Simulation summary

compound & symmetry & system & theory & remark & result \\
\hline
In3AlAs4 & P-43m & Cu on In's site, an ordered alloy, in the growth that favours it most, with chemical potentials relative to the elements of 0 eV for Cu and -0.72 eV for In & r2SCAN+rVV10 with HSE06 band edges & not converged with the cell's size; not checked against measurements & ΔE$_f$(q = 0) with the Fermi energy at the VBM 1.70 eV \\
anation of aqueous [CoCl$_3$(H$_2$O)$_3$] by Cl⁻ to give [CoCl$_4$(H$_2$O)$_2$]⁻ and H$_2$O & - & - & LC-ωPBE-D3(BJ)/SMD//B3LYP-D4 with no outer waters & the same calculation in ωB97M-V/SMD missed its lab check; the method's mean absolute error on like measurements is 8.8 log units; a closed shell was kept, though an open one is lower; a structure keeps a stray imaginary mode & log K for binding at 25 °C 4.5 \\
clean Cu(111) & - & Cl atom (bonded to Si; one of 2 alike) of intact adsorbed SiCl2, surface coverage 1.14 nm⁻² & PBEsol ΔSCF on r2SCAN+rVV10 geometries & not checked against measurements; at best metastable, as a reacted form is lower & BE(Cl 2p3/2) + Φ(adsorbate-free surface) − BE(Cl 2p3/2, Cl bonded to Si in SiCl$_2$ gas) -2.38 eV \\
zinc-blende GeSi & - & $\mathrm{W_{i}}$, ordered cell, neutral defect & r2SCAN + T-matrix and Boltzmann transport & this method missed its lab check; the real, disordered material conducts heat much less well & lattice thermal conductivity at room temperature for a defect concentration of 1 × 10¹⁷ cm⁻³ 127 W/(m·K); lattice thermal conductivity at room temperature for a defect concentration of 1 × 10¹⁸ cm⁻³ 120 W/(m·K); lattice heat conductivity for 1 × 10¹⁹ defects per cubic centimeter at room temperature 82.6 W/(m·K); lattice thermal conductivity at room temperature for a defect concentration of 1 × 10²⁰ cm⁻³ 32.6 W/(m·K); κ$_L$ at room temperature with 1 × 10²¹ defects/cm³ 10.7 W/(m·K) \\